Simulation summary

Within PBEsol0, chalcopyrite CdSiAs2 [I-42d] (at 1 GPa) is found to have a computed E$_g$ (direct) of 2.102 eV. Measurements on CdSiAs2 (chalcopyrite, I-42d) at ambient pressure find a band gap of 1.55 eV. BiAsO$_4$ [I4$_1$/amd] (in the unit cell of BiTaO$_4$) was studied in LC-ωPBE, where its computed E$_g$ (direct) equals 9.636 eV and its median optical excitation energy equals 13.62 eV. Within DFT-HSE06, In6GaAs7 [R3] (on the lattice of In6GaP7) is found to have a computed E$_g$ (direct) of 1.166 eV. In3Al4P4As3 [R3m] (at 6 GPa) was studied in DFT (LDA), where its computed E$_g$ (direct) equals 0.883 eV. Within DFT-HSE06, AlO [Imm2] (-3% biaxial strain parallel to (010)) is found to have a computed E$_g$ (direct) of 3.053 eV, a hole conductivity effective mass (directional harmonic mean) of 1.165 m_0, an E$_{strain}$ of 22.82 meV/atom and a half-trace of the in-plane stress tensor (compression negative) of -8.361 GPa. Within rev-vdW-DF2, Sn$_5$Ge$_3$O$_8$ [P4mm] (P4mm atomic arrangement with 17% mixed pairs) is found to have a computed E$_g$ (direct) of 0.642 eV. MgAl$_2$SnO$_6$ [R3] was studied in DFT-HSE06, where its computed E$_g$ (direct) equals 5.298 eV. Hf$_2$PtS$_2$Se$_4$ [Cm] (under uniaxial strain of +2% in the [001] direction, other dimensions fixed) was studied in HSE06+D3(BJ), where its computed E$_g$ (direct) equals 1.726 eV. Within DFT-HSE06, SrCaS$_2$O$_8$ [R$\bar{3}$] (under uniaxial strain of -0.8% in the [0001] direction) is found to have a computed E$_g$ (direct) of 8.095 eV, a hole conductivity effective mass (directional harmonic mean) of 2.940 m_0, an E$_{strain}$ of 0.187 meV/atom and a uniaxial normal stress (compression negative) of -0.333 GPa. Within r2SCAN+D3(BJ), Zr$_2$TiS$_3$Se$_3$ [R3] (under uniaxial strain of +1% in the [11$\bar{2}$0] direction, other dimensions fixed) is found to have a computed E$_g$ (direct) of 0.936 eV. Within DD-RSH-CAM, Y$_2$NiZnO$_6$ [R$\bar{3}$] (in the unit cell of Y$_2$PdZnO$_6$) is found to have a computed E$_g$ (direct) of 3.358 eV. CO$_2$ [P2$_1$/c] was studied in DFT-r2SCAN, where its computed E$_g$ (direct) equals 8.023 eV.